Simulation summary

PBE0-D3(BJ)//ωB97X-D3(BJ) gives gaseous PtCl (name: platinum monochloride) (remark: not checked against measurements) a vertical ionization energy of 9.58 eV. PBE0-D3(BJ)//ωB97X-D3(BJ) predicts that gaseous GeCl2(NEt2) (name: dichloro(diethylamido)germanium) (remark: not checked against measurements) has a vertical ionization energy of 7.98 eV, a vertical electron affinity of 1.98 eV, an adiabatic electron affinity of 2.88 eV and an anion vertical detachment energy of 3.58 eV. r²SCAN-D4//ωB97X-D3(BJ) predicts that gaseous AlH(NiPr2) (name: (diisopropylamido)hydridoaluminium) (remark: not checked against measurements) has a vertical ionization energy of 7.23 eV, an adiabatic ionization energy of 5.93 eV, a vertical electron affinity of 0.48 eV, an adiabatic electron affinity of 0.98 eV and an anion vertical detachment energy of 1.25 eV. CCSD(T)//ωB97X-D3(BJ) predicts that gaseous C2F3Cl (name: chlorotrifluoroethylene) has a vertical ionization energy of 10.23 eV, an adiabatic ionization energy of 9.76 eV and an adiabatic electron affinity of 0.18 eV. CCSD(T)//ωB97X-D3(BJ) predicts that gaseous ZnPh (name: phenylzinc) (remark: not checked against measurements) has a vertical ionization energy of 7.23 eV, an adiabatic ionization energy of 7.11 eV, a vertical electron affinity of 1.10 eV, an adiabatic electron affinity of 1.20 eV and an anion vertical detachment energy of 1.38 eV. CCSD(T)//ωB97X-D3(BJ) predicts that gaseous Si(iPr)F3 (name: trifluoro(isopropyl)silane) (remark: not checked against measurements) has a vertical ionization energy of 11.55 eV and an adiabatic ionization energy of 10.38 eV. B2GP-PLYP-D3(BJ)//ωB97X-D3(BJ) predicts that gaseous GeOF2 (name: difluorooxogermanium) has a vertical ionization energy of 12.03 eV. PBE0-D3(BJ)//ωB97X-D3(BJ) gives gaseous Fe(C4H6) (name: (butadiene)iron) (remark: not checked against measurements) a vertical ionization energy of 6.88 eV, an adiabatic ionization energy of 6.49 eV and a vertical electron affinity of 0.39 eV. r²SCAN-D4//ωB97X-D3(BJ) predicts that gaseous SnH2(AsH3) (name: (arsine)dihydridotin) (remark: not checked against measurements) has a vertical ionization energy of 7.96 eV, an adiabatic ionization energy of 7.47 eV, an adiabatic electron affinity of 0.93 eV and an anion vertical detachment energy of 1.36 eV. PBE0-D3(BJ)//ωB97X-D3(BJ) predicts that gaseous SO2F2 (name: sulfuryl fluoride) (remark: not checked against measurements) has a vertical ionization energy of 13.28 eV, an adiabatic ionization energy of 12.71 eV and an anion vertical detachment energy of 4.28 eV. ωB97M-V//ωB97X-D3(BJ) predicts that gaseous Ir(C2H4)2 (name: bis(ethylene)iridium) (remark: not checked against measurements) has a vertical ionization energy of 7.42 eV, an adiabatic electron affinity of 0.68 eV and an anion vertical detachment energy of 1.17 eV. B2GP-PLYP-D3(BJ)//ωB97X-D3(BJ) gives gaseous Cu(PF3) (name: (trifluorophosphine)copper) (remark: not checked against measurements) a vertical ionization energy of 6.60 eV, an adiabatic ionization energy of 6.43 eV, a vertical electron affinity of 0.43 eV, an adiabatic electron affinity of 1.30 eV and an anion vertical detachment energy of 1.70 eV. ωB97M-V//ωB97X-D3(BJ) gives gaseous NbOF3 (name: trifluorooxoniobium) (remark: not checked against measurements) a vertical ionization energy of 13.10 eV, an adiabatic ionization energy of 12.12 eV, a vertical electron affinity of 0.10 eV, an adiabatic electron affinity of 1.17 eV and an anion vertical detachment energy of 2.19 eV. B2GP-PLYP-D3(BJ)//ωB97X-D3(BJ) predicts that gaseous RuMeF2 (name: difluoro(methyl)ruthenium) (remark: not checked against measurements) has a vertical ionization energy of 9.77 eV, a vertical electron affinity of 1.78 eV, an adiabatic electron affinity of 1.88 eV and an anion vertical detachment energy of 2.00 eV. r²SCAN-D4//ωB97X-D3(BJ) gives gaseous As(SiH3)2 (name: bis(silyl)arsenic) (remark: not checked against measurements) a vertical ionization energy of 8.92 eV, an adiabatic ionization energy (the cation is rearranged) of 8.03 eV, a vertical electron affinity of 1.91 eV, an adiabatic electron affinity of 2.16 eV and an anion vertical detachment energy of 2.33 eV. ωB97M-V//ωB97X-D3(BJ) gives gaseous WI2 (name: tungsten diiodide) (remark: not checked against measurements) a vertical ionization energy of 7.92 eV, an adiabatic ionization energy of 7.84 eV and an adiabatic electron affinity of 2.35 eV.